First-principles data

PBE+D3(BJ) gives HfSSe [P3m1, no. 156] a ΔHf of -1.52 eV atom⁻¹.
PBEsol gives TbCdAs [P6̄m2, no. 187] a ΔHf of -0.56 eV atom⁻¹.
optB88-vdW gives VCo₃Si₄ [R3, no. 146] (remark: doubtful: it includes the strain energy of another functional's geometry) a ΔHf of -0.35 eV atom⁻¹.
r2SCAN gives ordered In₀.₂₅Ga₀.₅Al₀.₂₅Sb [Pmm2, no. 25] a ΔHf of -0.23 eV atom⁻¹.
AM05 gives Ru₄Ge₃Pb [R3, no. 146] (remark: doubtful: it includes the strain energy of another functional's geometry) a ΔHf of 0.01 eV atom⁻¹.
r2SCAN predicts that LaAlO₃ [P6₃/mmc, no. 194] has a ΔHf of -3.39 eV atom⁻¹. In experiments on LaAlO3 (perovskite, R-3c), the formation enthalpy is -1801.6 kJ/mol (298 K).
revPBE predicts that Bi₂CdS₄ [I4̄2d, no. 122] (remark: doubtful: it includes the strain energy of another functional's geometry) has a ΔHf of -0.35 eV atom⁻¹.
r2SCAN+rVV10 gives NbReS2Se2 [P-6m2] (remark: doubtful: it includes the strain energy of another functional's geometry) a ΔHf of -0.73 eV atom⁻¹.
PBE gives W2Mo2Se3Te5 [P3m1] (remark: doubtful: it includes the strain energy of another functional's geometry) a ΔHf of -0.29 eV atom⁻¹.
PET-OMat-S (machine-learned potential) predicts that SrAg4PSb [R3m] has a ΔHf of -0.28 eV atom⁻¹.
SevenNet-l3i5 (machine-learned potential) gives LiCuHf₄S₈ [F4̄3m, no. 216] a ΔHf of -1.44 eV atom⁻¹.
rev-vdW-DF2 predicts that Sn2OF2 [C2/m] has a ΔHf of -2.01 eV atom⁻¹.
PBE gives ordered CdS₀.₁Se₀.₉ [Cm, no. 8] (remark: doubtful: it includes the strain energy of another functional's geometry) a ΔHf of -0.60 eV atom⁻¹.
PBE predicts that SrLaZnSbO6 [F-43m] has a ΔHf of -2.23 eV atom⁻¹.
MACE-MPA-0 (machine-learned potential) predicts that SrO [P6₃/mmc, no. 194] has a ΔHf of -2.79 eV atom⁻¹. In experiments on SrO (Fm-3m), the formation enthalpy is -592 kJ/mol (298 K).
PBEsol predicts that PbSiC₂ [Pmm2, no. 25] has a ΔHf of 0.85 eV atom⁻¹.